Computed values

At the r2SCAN+rVV10 level, tetragonal Cs₂NbI₄Cl₂ [I4/mmm] shows a basal-plane hole effective mass of 4.7 m_0 and a hole mass parallel to the c-axis of 18 m_0.

According to r2SCAN+rVV10, C13H12O5 [P21] has a hole mass along the b-axis of 8.4 m_0, a hole mass 8° off the bc-plane normal of 25 m_0 and a hole eff. mass (8° from c) of 29 m_0.

According to r2SCAN+rVV10, orthorhombic FeAt₂ [Ibam] has a hole mass parallel to the c-axis of 3.9 m_0.

According to r2SCAN+rVV10, triclinic NbSe₂Cl₂ [P1̄] has a hole eff. mass (5° from c) of 1.1 m_0, a hole effective mass at 25° from the normal to the ac plane of 5.1 m_0 and a hole mass 2° off the bc-plane normal of 10 m_0.

At the r2SCAN+rVV10 level, monoclinic C₁₄H₁₂Cl₂Cu₂N₆ [C2/c] shows a hole mass mh at 2 degrees from [101̄] of 24 m_0 and a hole mass 28° off the bc-plane normal of 32 m_0.

According to r²SCAN, trigonal NaLiPbF₆ [P3̄1c] has a basal-plane hole effective mass of 31 m_0 and a hole mass parallel to the c-axis of 12 m_0.

According to r2SCAN+rVV10, Rb3LaDy2Te6 [C2/m] has a mh* along a of 0.44 m_0, a hole mass along the b-axis of 0.44 m_0 and a hole effective mass perpendicular to the ab plane of 2.7 m_0.

At the r2SCAN+rVV10 level, monoclinic C₈H₁₅NO₆ [P2₁] shows an effective hole mass mh parallel to [101] of 1.8 m_0, a hole mass along the b-axis of 36 m_0 and a hole mass mh at 25 degrees from [101̄] of 42 m_0.

At the r2SCAN+rVV10 level, MnSbTe2I [C2/m] shows a hole mass along the b-axis of 0.69 m_0, a hole mass mh at 8 degrees from [101] of 1.3 m_0 and a hole mass mh at 23 degrees from [101̄] of 2.9 m_0.

At the r2SCAN+rVV10 level, monoclinic BaAg₂SiTe₂S₂ [C2] shows a hole eff. mass (18° from c) of 0.34 m_0, a hole mass along the b-axis of 0.37 m_0 and a hole mass 18° off the bc-plane normal of 0.48 m_0.

At the r2SCAN+rVV10 level, trigonal ordered Cs₀.₅Rb₀.₅SnBi [P3m1] shows a basal-plane hole effective mass of 0.27 m_0 and a hole mass parallel to the c-axis of 0.12 m_0.

According to r²SCAN, orthorhombic Ag₂CuTaS₄ [Pmn2₁] has a hole mass along the b-axis of 1.1 m_0, a hole mass parallel to the c-axis of 1.4 m_0 and a mh* along a of 2.5 m_0.

At the r²SCAN level, CaWO4 [P2/c] shows an effective mass of holes at 7° to the a-axis of 2.1 m_0, a hole mass along the b-axis of 6.7 m_0 and a hole effective mass mh* at 7° from the (001) normal of 9.3 m_0.

According to r2SCAN+rVV10, orthorhombic Ba₂YAlS₅ [Cmc2₁] has a hole mass along the b-axis of 0.95 m_0, a mh* along a of 2.4 m_0 and a hole mass parallel to the c-axis of 2.8 m_0.

At the r2SCAN+rVV10 level, MgCdTeSe [Cc] shows a hole mass 14° off the bc-plane normal of 0.35 m_0, a hole mass along the b-axis of 1.2 m_0 and a hole eff. mass (14° from c) of 2.3 m_0.

According to r2SCAN+rVV10, Rb2Cu2SeS [Amm2] has a mh* along a of 0.23 m_0, a hole mass along the b-axis of 9.5 m_0 and a hole mass parallel to the c-axis of 49 m_0.

According to r2SCAN+rVV10, triclinic C₁₇H₁₄O₆S [P1̄] has a hole mass mh at 9 degrees from [011̄] of 7.0 m_0, a hole mass mh at 14 degrees from [111] of 13 m_0 and an effective mass of holes at 18° to the a-axis of 29 m_0.

According to r2SCAN+rVV10, orthorhombic C₇H₄N₂O₂ [P2₁2₁2₁] has a mh* along a of 3.3 m_0, a hole mass parallel to the c-axis of 15 m_0 and a hole mass along the b-axis of 29 m_0.

At the r2SCAN+rVV10 level, orthorhombic Yb(OH)₂Cl [Pnma] shows a hole mass parallel to the c-axis of 1.0 m_0, a mh* along a of 4.7 m_0 and a hole mass along the b-axis of 5.2 m_0.

At the r²SCAN level, Sr2CuIrO6 [I4/m] shows a basal-plane hole effective mass of 1.6 m_0 and a hole mass parallel to the c-axis of 11 m_0.

According to r²SCAN, orthorhombic TlNbV₂O₈ [Pnma] has a mh* along a of 5.9 m_0, a hole mass parallel to the c-axis of 8.5 m_0 and a hole mass along the b-axis of 10 m_0.

According to r²SCAN, monoclinic Li₄RhNbO₆ [C2] has a hole mass mh at 2 degrees from [101] of 3.8 m_0, an effective hole mass mh parallel to [101̄] of 4.0 m_0 and a hole mass along the b-axis of 5.9 m_0.

According to r2SCAN+rVV10, triclinic C₂₁H₁₃NOS₂ [P1̄] has an effective mass of holes at 4° to the a-axis of 3.7 m_0, a hole mass mh at 17 degrees from [011] of 8.9 m_0 and a hole mass mh at 12 degrees from [011̄] of 31 m_0.

At the r2SCAN+rVV10 level, monoclinic Rb₃PmEr₂S₆ [C2/m] shows a mh* along a of 0.65 m_0, a hole mass along the b-axis of 0.65 m_0 and a hole effective mass perpendicular to the ab plane of 4.4 m_0.